Computed values

Calculations on layered perovskite Sr2MoO4 with PBEsol yield a compression modulus of 152 GPa.